We ran a mean-field microkinetic model on r2SCAN+rVV10//rev-vdW-DF2 (worse than guessing on published processes) on the thermal ALD cycle for CoSi2 on the Si-terminated (111) face of CoSi2 (first half-cycle Co(acac)2, second half-cycle SiH3CH3) (doses: 10 Pa for 2 s then 100 Pa for 10 s, with 5 s purges, acac: acetylacetonate) (remark: this model missed its lab check; growth from the precursor alone may be false; the model has no sink for the precursor's carbon, so any that stays limits growth; the precursor may be bound too weakly, as this method favours another spin; saturation is unsure, as dense layers rebuild the surface; no growth of CoSi2, with solid SiO2 favoured; that may be false, as this functional puts deposition too far uphill) and found that its net Co growth per cycle at 100 °C is 0.00 atoms/nm², its net Si growth per cycle at 100 °C is 0.00 atoms/nm², its net Co growth per cycle at 400 °C is 0.00 atoms/nm² and its net Si growth per cycle at 400 °C is 0.00 atoms/nm².
When the CoSi film grown by thermal ALD from sequential CoH(PF3)4 and Si3H8 exposures, in that order, on Co/Si-terminated CoSi(100) (doses: 10 Pa for 2 s then 100 Pa for 10 s, with 5 s purges) is calculated with a mean-field microkinetic model on optB88-vdW//rev-vdW-DF2 (worse than guessing on published processes) (remark: this model missed its lab check; growth from the precursor alone may be false; no growth of CoSi, with solid SiP favoured; that may be false, as this functional puts deposition too far uphill; not yet steady), the net Co growth per cycle at 100 °C is 0.00 atoms/nm², the net Si growth per cycle at 100 °C is 0.00 atoms/nm², the net Co growth per cycle at 200 °C is 0.00 atoms/nm², the net Si growth per cycle at 200 °C is 0.0069 atoms/nm², the net Co growth per cycle at 300 °C is 0.0099 atoms/nm² and the net Si growth per cycle at 300 °C is 0.020 atoms/nm².